Computed values

With r²SCAN, we obtain for ordered PdNiSi0.5Ge1.5 (#6) (remark: doubtful: it includes the strain energy of another functional's geometry) a formation energy per atom of -0.36 eV atom⁻¹.
Calculations on Pb2SrTi3O9 (#38) with SevenNet-0 (machine-learned potential) yield a formation energy per atom of -2.62 eV atom⁻¹.
Calculations on MnFeCoIn (#216) with PET-OMat-S (machine-learned potential) yield a formation energy per atom of 0.16 eV atom⁻¹.
With PBE+D2, we obtain for AlBNP (#187) a formation energy per atom of -0.48 eV atom⁻¹.
With r²SCAN, we obtain for ordered Mg2Sn0.5Si0.5O4 (#156) a formation energy per atom of -2.68 eV atom⁻¹.
Calculations on Ga3Al4P7 (#160) (R3m order with 29% unlike pairs) with GGA-PBEsol yield a formation energy per atom of -0.50 eV atom⁻¹.
With GGA-PBEsol, we obtain for MoN (#194) a formation energy per atom of -0.64 eV atom⁻¹. As measured, MoN (phase not stated) has a formation enthalpy of -17 kcal/mol.
Calculations on Al3N2P (#156) with PET-OMat-S (machine-learned potential) yield a formation energy per atom of -0.92 eV atom⁻¹.
Calculations on ordered Ga0.25Al0.75As (#25) with r²SCAN yield a formation energy per atom of -0.24 eV atom⁻¹.
Calculations on NbW2MoS8 (#156) with optB88-vdW yield a formation energy per atom of -1.09 eV atom⁻¹.
With PET-MAD-S 1.6 (machine-learned potential), we obtain for AuAlBr4 (#166) (remark: doubtful: it includes the strain energy of another functional's geometry) a formation energy per atom of -0.50 eV atom⁻¹.
With GGA-PBEsol, we obtain for ordered Ge0.625Sn0.375 (#6) a formation energy per atom of 0.05 eV atom⁻¹.
Calculations on GdAuGe3 (#65) with PBE+U yield a formation energy per atom of -0.33 eV atom⁻¹.
With GGA-PBE, we obtain for In2Ga5P7 (#160) (remark: doubtful: it includes the strain energy of another functional's geometry) a formation energy per atom of -0.34 eV atom⁻¹.
With WC, we obtain for CaPbZr2O6 (Pmm2) (remark: doubtful: it includes the strain energy of another functional's geometry) a formation energy per atom of -3.07 eV atom⁻¹.
With GGA-PBE, we obtain for Cu4SnAs10 (#160) a formation energy per atom of 0.04 eV atom⁻¹.